Calculated properties

1. SrLaGaO4 (space group #44), neutral V_Sr, biaxially strained by -1.5% in the (100) plane, cell of 35 atoms: GGA-PBEsol average outward displacement of the defect's nearest neighbors 0.125 Å, max. displacement of host atoms 0.195 Å
2. Ge6Si (space group C2/m), neutral Ge vacancy (site 2 of 6), 56-atom cell: GGA-PBE average outward displacement of the defect's nearest neighbors -0.353 Å, max. displacement of host atoms 0.511 Å
3. GeSi3 (space group #148), neutral V_Ge, 32-site supercell: GGA-PBE average outward displacement of the defect's nearest neighbors -0.402 Å, max. displacement of host atoms 1.197 Å
4. hexagonal-diamond Ge (space group P63/mmc), neutral Ge vacancy, 36-atom cell: GGA-PBEsol average outward displacement of the defect's nearest neighbors -0.379 Å, max. displacement of host atoms 0.446 Å
5. Zr2GeSiO8 (space group I-4), neutral Zr vacancy (site 2 of 2), 24-atom cell: GGA-PBE average outward displacement of the defect's nearest neighbors 0.138 Å, max. displacement of host atoms 0.292 Å
6. ferroelectric LiTaO3 (space group #161), neutral Ta_Li, 40-site supercell: GGA-PBEsol average outward displacement of the defect's nearest neighbors 0.006 Å, max. displacement of host atoms 0.177 Å
7. Sn4S7Se (space group #160), neutral S_Sn (next to 6 S), 24-site supercell: GGA-PBE average outward displacement of the defect's nearest neighbors -0.114 Å, max. displacement of host atoms 0.128 Å
8. PbGe7 (space group #156), neutral V_Pb, 32-site supercell: GGA-PBE average outward displacement of the defect's nearest neighbors -0.656 Å, max. displacement of host atoms 0.785 Å
9. Pb2ZrTiO6 (space group #25), neutral Zr_Pb, 30-site supercell: GGA-PBE average outward displacement of the defect's nearest neighbors -0.080 Å, max. displacement of host atoms 1.056 Å
10. NbWSi4 (space group C2/m), neutral W-on-Nb antisite, 36-atom cell: GGA-PBE average outward displacement of the defect's nearest neighbors -0.014 Å, max. displacement of host atoms 0.018 Å
11. HfTa2C3 (space group #10), neutral V_Ta (site 2 of 3), 24-site supercell: GGA-PBEsol average outward displacement of the defect's nearest neighbors 0.068 Å, max. displacement of host atoms 0.089 Å
12. Cs2Tl2Cl3F3 (space group #160), neutral V_Cl, 30-site supercell: GGA-PBE average outward displacement of the defect's nearest neighbors -0.121 Å, max. displacement of host atoms 1.169 Å